When Au2 F8 Rb1 (space group P-1) is calculated with r2SCAN, the Au magnetic moment is 0.19 Bohr magnetons.
When BiAlAsO6 (space group P-31c) is calculated with r2SCAN, the absorption cross section per particle volume (C_abs/V) for a small sphere immersed in water, 400 to 700 nm is 16 μm²/μm³ and the absorption cross section per particle volume (C_abs/V) for a small sphere immersed in water, 700 to 1350 nm is 13 μm²/μm³.